Within LDA+SOC, intermetallic V2Pd3Pt3 (Fmmm) is found to have a density of states within about 0.2 eV of the Fermi level of 1.146 states/eV per atom, a largest spin moment on one atom of 1.200 μB and a largest orbital moment on one atom, in size of 0.046 μB. Within MS0, cubic perovskite SrNbO3 (Pm-3m) (at a pressure of 5 GPa) is found to have a density of states within about 0.2 eV of the Fermi level of 0.230 states/eV per atom. Within MS-B86bl, intermetallic Lu4ScTl5 (P4/mmm) is found to have a density of states within about 0.2 eV of the Fermi level of 0.793 states/eV per atom. Within v2-sregTM, intermetallic GaBi (I4/m) (remark: doubtful) is found to have a density of states within about 0.2 eV of the Fermi level of 0.492 states/eV per atom. Hf6AlGaN2 (hafnium aluminum gallium nitride) (Amm2) (+0.8% uniaxial deformation along [001]) was studied in BEEF-vdW, where its density of states within about 0.2 eV of the Fermi level equals 0.492 states/eV per atom, its energy relative to the unstrained cell equals 0.548 meV/atom and its uniaxial stress, positive in tension equals 1.339 GPa. Within LDA, Hf4Si2CO (P-3m1) is found to have a density of states within about 0.2 eV of the Fermi level of 0.344 states/eV per atom. Zr2PbB (zirconium lead boride) (R-3m) (fixed Zr2GaB cell) was studied in HISS, where its density of states within about 0.2 eV of the Fermi level equals 0.244 states/eV per atom. Within HSEsol, ZrTa3Si3Ge (Pm) is found to have a density of states within about 0.2 eV of the Fermi level of 0.386 states/eV per atom. Within LDA, GaAl3N3Sb (P3m1) is found to have a density of states within about 0.2 eV of the Fermi level of 0.146 states/eV per atom. Within LDA, intermetallic Ru3Ir4 (I4/mmm) (fixed Ni3Ir4 cell) is found to have a density of states within about 0.2 eV of the Fermi level of 0.879 states/eV per atom. rock-salt ZrS was studied in r2SCAN (remark: doubtful), where its density of states within about 0.2 eV of the Fermi level equals 0.678 states/eV per atom. SrCuGe3 (strontium copper germanide) (I4mm) was studied in PBEsol, where its density of states within about 0.2 eV of the Fermi level equals 0.233 states/eV per atom.